Simulation summary

We ran GGA-PBE on Cs2PdBr6 (Fm-3m) and found that its average volume per atom is 37.2 A^3/atom.
When PbScO(BO3) (Pnma) (no spin) is calculated with r²SCAN, the formation energy is -2.70 eV per atom.
When Na3CoF6 (R-3) is calculated with r2SCAN+U, the net magnetic moment μ is 0.00 μ_B/atom.
When Ca3AlAs3 (Pnma) is calculated with r2SCAN+rVV10, the ρ is 3.63 g cm⁻³, the energy above the convex hull of competing phases is -28 meV/atom and the E_coh is 4.07 eV per atom.
When LaAlSi2 (P-3m1) is calculated with r²SCAN, the ρ is 4.24 g cm⁻³, the energy above the convex hull of competing phases is -5 meV/atom, the E_coh is 4.78 eV per atom and the D(EF) is 0.29 per eV per atom.
When V7As (Im-3m) is calculated with GGA-PBEsol, the net magnetic moment μ is 0.00 μ_B/atom.
When Ba2Cu2CdS4 (P-4m2) is calculated with r²SCAN, the ρ is 5.31 g cm⁻³, the energy above the convex hull of competing phases is 55 meV/atom and the E_coh is 4.05 eV per atom.
We ran r²SCAN on Ti3InC2 (P63/mmc) and found that its net magnetic moment μ is 0.00 μ_B/atom.
We ran r2SCAN+rVV10 on BaMnO2 (Cmcm) and found that its maximum on-site magnetic moment is 2.41 μB, its saturation magnetization is 0.00 T and its energy advantage of parallel spin alignment over the best alternative arrangement is -97.2 meV per magnetic atom.
We ran r2SCAN+U on Cs2CoO3 (C2/m) and found that its ρ is 4.69 g cm⁻³ and its energy above the convex hull of competing phases is 33 meV/atom.
We ran RPBE on marcasite LiO2 (Pnnm) (compare: mixture) and found that its DFT-RPBE band gap energy Eg is 0.07 eV.
When CoNi2CuAl2 (P-3m1) is calculated with r²SCAN, the net magnetic moment μ is 0.00 μ_B/atom.
When zinc blende BeTe is calculated with HSE, the calculated bandgap is 2.67 eV. Experiment gives it a band gap of 2.8 eV (zinc blende, 300 K, indirect, optical reflection).
When MnO (P63mc) is calculated with r2SCAN+U, the maximum on-site magnetic moment is 4.00 μB, the saturation magnetization is 0.00 T and the energy advantage of parallel spin alignment over the best alternative arrangement is -130 meV per magnetic atom. Experiment gives MnO (Fm-3m) an ordered moment of 4.79 μB (for Mn).
When Mn3Se2S (P-62m) is calculated with r2SCAN+rVV10, the ρ is 5.30 g cm⁻³, the energy above the convex hull of competing phases is 8 meV/atom and the E_coh is 4.12 eV per atom.
We ran G0W0 with spin-orbit coupling on TlPbBrCl2 (Cmcm) and found that its calculated bandgap is 3.61 eV.